Calculated properties

## a-InZnO (In:Zn = 1:2), O atom (bonded to 2 In and 2 Zn at 2.07 to 2.24 Å), quenched sample no. 3, free of defects
HSE06 on r²SCAN geometries results
remark: such values missed their lab check; a learned potential made the glass
oxygen-17 quadrupolar coupling C_Q: -1.96 MHz

## aqueous cleavage of the Si-N bond of SiCl(OH)2-NHSiH3 (a cluster model of nitride with leftover Cl) by H2F3⁻, plus 3 explicit H2O, etchant conc. 1 M, proceeding associatively
LC-ωPBE-D3(BJ)/SMD//B3LYP-D4 results
remark: this method missed its lab check
ΔG of the product complex vs. separated reactants (25 °C): -30.9 kJ mol⁻¹

## GaP (F-43m) with 6.25% of the Ga atoms replaced by Cd (1.5×10²¹ cm⁻³), periodic neutral impurities, r2SCAN lattice of the undoped host, spin-orbit coupling neglected
HSE06 on r²SCAN geometries results
remark: not checked against measurements
number of free holes per dopant atom: 1
calculated band gap Eg of the undoped host: 2.263 eV

## TiSi2 (titanium silicide) (#63), unsupported 4.28-nm-thick nanosheet with (010) faces, made, 31 atomic layers thick, terminated on each side by Si 1.99 Å above the next Ti plane before relaxation, current in the [001] direction at 300 K
RPBE on rescaled r²SCAN geometries results
remark: not checked against measurements
ballistic conductance per unit width at E − EF = -0.2 eV: 23.0 G₀/nm
ballistic conductance per unit width at E − EF = -0.1 eV: 22.7 G₀/nm
ballistic conductance per unit width at E − EF = +0.1 eV: 21.5 G₀/nm
ballistic conductance per unit width at E − EF = +0.2 eV: 22.1 G₀/nm

## product complex of the gas-phase silylation Pt(acac)2 + SiHCl3 → Pt(SiCl3)(acac) + Hacac, singlet; Hacac: acetylacetone (enol), acac: acetylacetonate
r²SCAN-D4//ωB97X-D3(BJ) results
remark: not checked against measurements
H − H(separated reactants) at 298 K: -83.2 kJ mol⁻¹

## activated complex through which NbH3Cl2 and SiH4 exchange ligands in the gas phase to form NbH4Cl and SiH3Cl, on the singlet surface
ωB97X-D3(BJ) results
incipient Si–Cl bond distance: 2.39 angstrom
BO_Mayer(Si–Cl) of the forming bond: 0.61

## fourth transition state in the aqueous cleavage of the Si-N bond of SiF3-NHSiF3 (a cluster model of silicon nitride) by acid hydrolysis with H3O⁺, 3 further explicit waters, etchant at 1 mol/L, associative path; at this point: Si-N breaks
B3LYP-D4/C-PCM results
Si–N(leaving group) distance: 2.293 angstrom
magnitude of the imaginary frequency ν‡: 127 cm⁻¹

## a shorted capacitor of wurtzite Al0.67Sc0.33N (0001) between Mo(110) electrodes, 8 cation planes thick, ordered alloy with zigzag chains of the rarer cation, bcc Mo strained to fit the film, abrupt single-domain model, with Ta in place of the metal of the electrode's first plane at its top interface, polarized away from the top interface, planes counted from the interface that the polarization points away from
r²SCAN+rVV10 results
remark: not checked against measurements
mean net Bader charge on the cations of cation layer 7: 2.22 e
mean net Bader charge on the cations of cation layer 8: 2.03 e

## ZnTe (F-43m) with 6.25% of the Zn atoms replaced by Cu (1.1×10²¹ cm⁻³), ordered neutral dopants, r2SCAN+rVV10 lattice parameters of the pristine host, spin-orbit coupling neglected
TASK on r²SCAN geometries results
remark: not checked against measurements
number of free holes per dopant atom: 1

## a-InGaO (In:Ga = 1:5), O atom (neighbours Ga at 1.88 Å (which has 4 O), Ga at 1.92 Å (5 O), Ga at 1.92 Å (5 O)), defect-free, melt-quenched sample 4, broadened by 1 eV, energy scale aligned to the experimental peak of ZnO
LAK with a full core hole on r²SCAN geometries results
remark: such values missed their lab check; a learned potential made the glass
oxygen K-edge photoabsorption onset (defined by σ reaching 0.25 Mb): 532.80 eV
centre of gravity of the oxygen K-edge X-ray absorption spectrum over 528–548 eV: 538.93 eV
energy position of peak 1 of 3 in the O K-edge X-ray absorption near-edge structure: 534.5 eV
energy of the 2nd of 3 peaks in the O K-edge XANES: 537.5 eV
position of the 3rd of 3 oxygen K-edge X-ray absorption peaks: 541.3 eV

## amorphous InGaZnO_x (In/Ga/Zn molar ratio 1/3/6), O atom (neighbours Zn at 1.96 Å (which has 4 O), Zn at 2.00 Å (4 O), Zn at 2.05 Å (4 O), Zn at 2.19 Å (4 O), In at 2.60 Å (6 O)), quenched sample no. 5, free of defects
r²SCAN ΔSCF results
remark: not checked against measurements; a learned potential made the glass
O 1s XPS binding energy shift vs. the mean over O atoms in the defect-free film: 0.14 eV

## HfO2, tetragonal, S.G. P42/nmc, cation sites 9.38% Sc and 9.38% V, fully relaxed, single Hf26Sc3V3O64 SQS
r²SCAN+rVV10 results
remark: the tetragonal cell is distorted, and is tetragonal only on average
density: 9.377 g/cm³

## TaN (P-6m2), Ca on Ta's site
optB86b-vdW on r²SCAN geometries results
remark: not checked against measurements; a structure wasn't relaxed in its final electronic state
solution energy of Ca relative to bulk Ca and bulk Ta: 2.60 eV

## the reaction Al(N(CH3)2)(EtCp)* → Al(N(CH3)2)* + (EtCp)* on Al/Ni-terminated NiAl(110)
optB88-vdW//rev-vdW-DF2 results
remark: the same calculation in rev-vdW-DF2 missed its lab check; no saddle was found on the path
peak energy of the proposed reaction pathway with respect to the adsorbed reactant: 1.06 eV

## HfZrO4 (Pc), Al on Zr's site next to Si on Hf's site, polar orthorhombic phase, Hf and Zr in alternate (001) planes, charge 0, spin 1/2, about C1 symmetry, nucleus: O with 1 Si at 1.79 Å, 1 Zr at 2.50 Å and 1 Hf at 2.74 Å, with the most spin
PBEsol on HSE06 geometries results
remark: a lower, rearranged state exists
¹⁷O isotropic hyperfine coupling constant: -28.5 MHz
anisotropic ¹⁷O hyperfine coupling constant b (A∥ = a + 2b): -91.4 MHz
¹⁷O quadrupole coupling constant: -8.24 MHz
Voronoi atomic spin population ρ: 0.597 electrons

## a-InZnO (In:Zn = 1:5), O atom (of a hydroxyl; neighbours Zn at 1.93 Å (which has 4 O), Zn at 1.97 Å (4 O); H at 0.982 Å; 0.98 Å from the defect) at interstitial H (charge +1; as a hydroxyl; nearest metals Zn at 2.4 Å, Zn at 2.6 Å, Zn at 2.6 Å, Zn at 2.8 Å and Zn at 2.9 Å)
r²SCAN with half a core hole results
remark: such values missed their lab check; a learned potential made the glass; includes a lasting rearrangement of the glass
O K-edge XAS onset shift vs. the same atom in the defect-free structure: 1.53 eV
O K-edge XANES centroid shift (same atom, with defect minus without): 1.42 eV

## Al migration along the coincidence-lattice interface of Cu(111) with Si-terminated 3C-SiC(111), 13:9 coincidence cell, rotation angle 13.9°, SiC strained by -1.4% and -1.4%
r²SCAN results
remark: this method missed its lab check; an idealized interface
energy difference between substitutional Al and the most stable state of Al there: 0.00 eV
excess energy of the Al_Cu–V_Cu defect complex over the most favorable Al state there: 0.89 eV

## the gas-phase protolysis MoHCp2(OH) + H2O → MoCp2(OH)2 + H2
ωB97M-V//ωB97X-D3(BJ) results
remark: this method missed its lab check on transition metals' reaction enthalpies
heat of reaction ΔH at 298 K: 21.6 kJ mol⁻¹
molar Gibbs energy change on reaction at 100 °C and a pressure of 1 bar: 32.8 kJ mol⁻¹
molar Gibbs energy change on reaction at 200 °C and a pressure of 1 bar: 35.5 kJ mol⁻¹
molar Gibbs energy change on reaction at 300 °C and a pressure of 1 bar: 37.9 kJ mol⁻¹
molar Gibbs energy change on reaction at 400 °C and a pressure of 1 bar: 40.1 kJ mol⁻¹

## aqueous cleavage of the Si-Si bond of Si(OH)-Si across the dimer of a nine-atom cage cut from Si(100) and capped with H (a cluster model of silicon) by F⁻, plus 3 explicit H2O, etchant conc. 1 M, proceeding associatively
r²SCAN-D4/SMD//B3LYP-D4 results
remark: this method missed its lab check; the change with temperature is unreliable
log10 of the pseudo-first-order Eyring rate constant per bond in s⁻¹ at 80 °C and 1 mol/L etchant: 5.8

## amorphous In-Zn oxide (In:Zn = 2:1), In atom (with a share of the trapped electrons; neighbours O at 2.11, 2.22, 2.35 and 2.47 Å; nearest metal In at 2.85 Å; 1.99 Å from the defect) at an O vacancy holding one H (charge -1; as H on metal; the missing O was bonded to 3 In; nearest metals In at 1.9 Å, In at 2.0 Å, In at 2.7 Å, Zn at 3.0 Å and Zn at 3.1 Å)
LAK ΔSCF on r²SCAN geometries results
remark: not checked against measurements; a learned potential made the glass; it may ionize in a larger cell; metals trap two of the electrons, and in HSE06 such forms are almost never as stable as charge +1; without the cell's charged background, about 0.2 eV higher per unit of positive charge
In 3d XPS binding energy shift vs. the mean over In atoms in the defect-free film: -0.07 eV

## α-Al2O3 (R-3c), Hf on Al's site next to Y on Al's site, charge 0, spin 1/2, about C3 symmetry, nucleus: Al with 6 O at 1.84 to 2.01 Å, 3.53 Å from the atom with the most spin, mean of 3 alike
PBEsol on HSE06 geometries results
aluminum-27 nuclear quadrupole coupling eQV_zz/h: -3.76 MHz
Voronoi atomic spin population ρ: 0.001 electrons

## gaseous PbF, name: lead monofluoride
binary-encounter-Bethe (BEB) theory on Hartree-Fock orbitals with an ωB97M-V threshold results
remark: this method missed its lab check; too low, as an outer core shell is left out
maximum total electron ionization cross section σ_max: 4.87 Å²

## monoclinic Ga2O3, In_Ga–Si_Ga complex, charge state +1, at two Ga sites coordinated by 6 O at 1.94–2.07 Å and 4 O at 1.84–1.87 Å, respectively
r²SCAN results
remark: such values missed their lab check, which had only other elements
Ga 2p XPS binding energy shift from the pristine host (initial-state approximation, one atom 4.7 Å away from the defect center): 0.22 eV

## amorphous In-Ga oxide (In:Ga = 3:1), In atom (with a share of the trapped electrons; neighbours O at 2.07, 2.22 and 2.33 Å; nearest metal In at 3.06 Å; 4.11 Å from the defect) at interstitial H (charge -1; as a hydroxyl; nearest metals In at 2.3 Å, In at 2.4 Å, In at 2.7 Å, In at 2.9 Å and In at 2.9 Å)
HSE06 on r²SCAN geometries results
remark: such values missed their lab check, which had only other elements; a learned potential made the glass; metals trap two of the electrons, and in HSE06 such forms are almost never as stable as charge +1
¹¹⁵In quadrupole coupling C_Q (eQV_zz/h): -376 MHz
asymmetry parameter of the nuclear quadrupole interaction: 0.47

## ordinary Si-Si bond near the interface between SiO2 and Si(001) (model 3), 1.6 Å into the Si from interface 1, total charge 0, reaction: Si-Si + H2S → Si-SH + H-Si
HSE06 + transition-state theory with a kT/h prefactor results
remark: one path at one site in one model; an end point may not be fully relaxed; more than one step, with one saddle converged; the products have a lower arrangement; not checked against measurements
log10 of the backward rate constant in s⁻¹, including ZPE correction, at 125 °C: -0.5
log10 of the backward rate constant in s⁻¹, including ZPE correction, at 400 °C: 5.2

## reaction Pt(MeCp)* + O* → Pt(cyclo[C(CH2)CHCHCHCH])* + OH* on Pt(111)
optB88-vdW//rev-vdW-DF2 results
remark: this method puts whole depositions too far uphill; an adsorbate's ring lies on the surface, and has nearly left its metal
ΔrE for separately adsorbed species: 0.05 eV

## second transition structure for H2O2 oxidation of the In-As bond in water, In(OH)2(H2O)-AsH2 cluster representing InAs, 4 further explicit waters, etchant at 1 mol/L, multistep oxidation; at this point: 2 H transfers
ωB97M-V/SMD//B3LYP-D4 results
Wiberg bond index of the In–As bond to the leaving group: 0.60
charge of the central In in Knizia's intrinsic atomic orbital scheme: 1.44 e
intrinsic atomic orbital (IAO) charge of the departing arsenic: 0.78 e

## HfO2, tetragonal, S.G. P42/nmc, cation sites 3.12% Ca and 3.12% Mo, fully relaxed, single Hf30CaMoO64 SQS
r²SCAN+rVV10 results
remark: not checked against measurements
Hill bulk modulus, BH: 164 GPa
shear modulus G (VRH): 41 GPa

## (100) surface of Si0.5Ge0.5 in the 2×1 reconstruction with one F at each end of every dimer, etch step (*GeF)(*Si)2SiF + H(g) → (*Si)2SiHF + *GeF• (H• breaking the Si-Ge dimer bond, from the Si side), at a site with one Si that starts bonded to F at 1.60, Si at 2.35, Si at 2.36 and Ge at 2.47 Å, whose 2.47 Å bond breaks, 1.22 nm² cell
r²SCAN+rVV10 results
remark: one random arrangement of the alloy
ZPE correction to the reaction energy (separated reactants → product): 0.20 eV

## Ru(0001) with hcp-site O at one-quarter-monolayer coverage in a (2×2) arrangement, gain peak (mostly the C-C stretch of CH bonded to two C and Pt; the 2nd highest in wavenumber of 3 such) in the infrared difference spectrum (after less before, reacting groups only, field normal to the surface, 20 cm-1 line width) of the step Pt(MeCp)Me3 → Pt(MeCp)Me2* + Me*, 1.0 nm² supercell
r²SCAN+rVV10 results
remark: not checked against measurements; the product may have lower forms
ΔIIR gained per cell (equal-height single line): 1.6 km/mol

## a 5-atom Fe cluster on TiN(111), with a full layer of F in the places of the next N, unreacted with the surface
RPBE results
remark: the same calculation in r2SCAN+rVV10 missed its lab check; a larger cell may hold a lower, longer shape; rests on an intact structure that is metastable against reacting with the surface; an idealized termination
heaped or upright form energy, taken relative to the flat-lying form: -1.17 eV

## dangling bond on a Si atom bound to one other Si and two O atoms in the vicinity of the SiO2 interface on (110) Si0.75Ge0.25 pseudomorphic to Si, 1.4 Å into the amorphous SiO2 from interface 1, total charge 0, reaction: Si-F + H2O → Si-OH + HF
r²SCAN+rVV10 results
remark: one path at one site in one model; an end point may not be fully relaxed; more than one step, with one saddle converged; not checked against measurements
backward barrier: 0.93 eV